DFT results

optB88-vdW//r²SCAN+rVV10 run on amorphous SiO2 surface bearing 4.1 OH groups per nm², reaction [C2H3O2]* + Ru(tmm)(CO)3 → [C2H3O2]Ru(tmm)(CO)2* + CO (Ru(tmm)(CO)3 = tricarbonyl(trimethylenemethane)ruthenium) at a full inhibitor layer of acetic acid (bound by AcOH + OH* → C2H3O2* + H2O; 3.4 per nm²), surface cell area 1.45 nm² (remark: not checked against measurements; an unconfirmed saddle; one patch of a glass that a learned potential made; the slab has a lower form) finished: TS energy relative to separated reactants = 1.01 eV, reaction barrier from the adsorbed state = 1.81 eV
optB88-vdW//r²SCAN+rVV10 run on amorphous HfO2 surface bearing 6.7 OH groups per nm², reaction O-[C3H9Si]* + Hf(NMe2)4 → O-Hf(NMe2)3* + [C3H9Si]NMe2 (Hf(NMe2)4 = tetrakis(dimethylamido)hafnium) at a full inhibitor layer of (diethylamino)trimethylsilane (bound by SiMe3(NEt2) + H* → SiC3H9* + C4H11N; 2.5 per nm²), less one molecule per cell,, surface cell area 1.19 nm² (remark: not checked against measurements; an unconfirmed saddle; one patch of a glass that a learned potential made; other bonds change too) finished: TS energy relative to separated reactants = 0.09 eV, reaction barrier from the adsorbed state = 1.43 eV
rev-vdW-DF2//r²SCAN+rVV10 run on bare Ru(0001) surface, reaction Hf(OiPr)4 → C12H27HfO4* + H* (by C-H scission; Hf(OiPr)4 = tetraisopropoxohafnium) at a full inhibitor layer of aniline (bound by aniline → C6H6N* + ½ H2; 1.9 per nm²), less one molecule per cell,, surface cell area 1.57 nm² (remark: not checked against measurements) finished: TS energy relative to separated reactants = -1.25 eV, reaction barrier from the adsorbed state = 0.84 eV, transition-state destabilization by the inhibitor (positive if raised), inhibited minus uninhibited surface at their respective best sites = 0.80 eV, reaction energy to the adsorbed products, relative to the separated reactants = -1.92 eV
r²SCAN+rVV10 run on bare Cu(111) surface, reaction [C4H4N]* + HfCl4 → Cl* + [C4H4N]HfCl3* at a full inhibitor layer of pyrrole (bound by pyrrole → C4H4N* + ½ H2; 4.0 per nm²), surface cell area 1.48 nm² (remark: not checked against measurements; an unconfirmed saddle) finished: TS energy relative to separated reactants = -0.97 eV, reaction barrier from the adsorbed state = 0.24 eV
ωB97M-V//r²SCAN+rVV10 run on amorphous Al2O3 with 7.2 OH per nm², reaction [C5H7O2]* + Ru(tmm)(CO)3 → [C5H7O2]Ru(tmm)(CO)2* + CO (Ru(tmm)(CO)3 = tricarbonyl(trimethylenemethane)ruthenium) at a full inhibitor layer of acetylacetone (enol) (bound by Hacac + OH* → C5H7O2* + H2O; 3.6 per nm²), less one molecule per cell,, 1.11 nm² cell (remark: not checked against measurements; an unconfirmed saddle; one patch of a glass that a learned potential made; the slab has a lower form) finished: TS energy relative to separated reactants = 1.30 eV, reaction barrier from the adsorbed state = 1.82 eV
optB88-vdW//r²SCAN+rVV10 run on NH2/NH-terminated amorphous Si3N4 (4.3 NH2/nm², 4.3 NH/nm²), reaction N-H* + Ru(tmm)(CO)3 → N-Ru(CO)3(tmm·H)* (Ru(tmm)(CO)3 = tricarbonyl(trimethylenemethane)ruthenium) at a full inhibitor layer of HCOOH (bound by HCOOH + NH2* → CHO2* + NH3; 4.3 per nm²), less one molecule per cell,, surface cell area 1.16 nm² (remark: not checked against measurements; from a constrained structure, not a true saddle; its edge-sharing tetrahedra may be unusually reactive; one patch of a glass that a learned potential made; the slab has a lower form; the true top may be higher) finished: TS energy relative to separated reactants = 0.55 eV, reaction barrier from the adsorbed state = 1.34 eV, transition-state destabilization by the inhibitor (positive if raised), inhibited minus uninhibited surface at their respective best sites = 0.42 eV
optB88-vdW//r²SCAN+rVV10 run on bare W(110) surface, reaction MoF6 → MoF5* + F* at a full inhibitor layer of acetylacetone (enol) (bound by Hacac → C5H7O2* + ½ H2; 2.7 per nm²), less one molecule per cell,, surface cell area 1.48 nm² (remark: not checked against measurements; from a constrained structure, not a true saddle) finished: TS energy relative to separated reactants = -3.81 eV, transition-state destabilization by the inhibitor (positive if raised), inhibited minus uninhibited surface at their respective best sites = -1.10 eV
optB88-vdW//r²SCAN+rVV10 run on clean TiN(100), reaction [C3H7O]* + Ru(EtCp)2 → EtCp* + [C3H7O]Ru(EtCp) (Ru(EtCp)2 = bis(ethylcyclopentadienyl)ruthenium) at a full inhibitor layer of isopropanol (bound by iPrOH → C3H7O* + ½ H2; 5.0 per nm²), less one molecule per cell,, surface cell area 1.78 nm² (remark: not checked against measurements; from a constrained structure, not a true saddle) finished: TS energy relative to separated reactants = 4.99 eV, reaction barrier from the adsorbed state = 5.97 eV